Crystal  System  Theory  Remark  Result
MoSi2 (C11b), (114)[1-10] symmetric tilt GB, Mo on Si site  substituting on the most compressed Si site, one antisite atom per 0.81 nm²  r2SCAN  not checked against measurements  solute binding energy relative to a substitutional site in bulk MoSi2, negative if bound -1.41 eV
Si(100)-(2×1), with one H on each dimer atom  reaction Hacac → acac* + H* (by O-H scission, opening one of the surface's Si-Si bonds; Hacac = acetylacetone (enol)), 1.18 nm² cell, gas at 10 Pa  transition-state theory on r2SCAN+rVV10  this method missed its lab check on sticking probabilities; the saddle may be that of another motion; with estimated vibrations  log10 of the first-order pre-exponential factor for reaction of the adsorbed species in s⁻¹ at 250 °C 12.2; log10 of the rate constant from the adsorbed state in s⁻¹ at 250 °C -0.5
excess nitrogen atom in a-MoN  mean over cells, without zero-point energy  PBEsol on rescaled r2SCAN geometries  not checked against measurements; a most stable site has a host atom moved to another place, and a lower one may have been missed; a learned potential made the glass  solution energy E_sol at the lowest-energy site (per atom, referenced to N2 gas) -0.90 eV
anatase-type TiO2 containing 1 interstitial H and 1 Ti-site Dy for every 8 formula units  lowest arrangement found, stress-free, space group P1, the ideal anatase cell's axes a ≤ b, single domain at 0 K and fixed strain  LDA  the same calculation in r2SCAN+rVV10 missed its lab check; the cell is polar, so this may be a frozen ferroelectric's response  ΔD/(ε_0 ΔE) along b between E = ±1 MV/cm 42.2; change in b-axis polarization from 0 to 1 MV/cm, for the stiffer sign of the field 3.61 μC cm⁻²; charged energy density for a b-axis field of 1 MV/cm with the dielectrically stiffer polarity 1.78 J/cm³; induced polarization along b at 1 MV/cm for the field polarity with the larger response 3.68 μC cm⁻²; energy storage density at 1 MV/cm along b, in the softer direction 1.83 J/cm³